Calculated properties

Calculations on CuAg₂PO₄ (space group No. 1) with SevenNet-l3i5 (machine-learned potential) yield a K0 of 64 GPa. With PET-OMat-S (machine-learned potential), we obtain for Na6CuS4 (space group P63mc) a K0 of 32 GPa. Calculations on Zr2Ni2GeSb (space group I-42d) with MACE-MPA-0 (machine-learned potential) yield a K0 of 154 GPa. Calculations on Cd₃PCl₃ (space group No. 6) (on the lattice of Cd3AsCl3) with HSE06 yield a K0 of 18 GPa.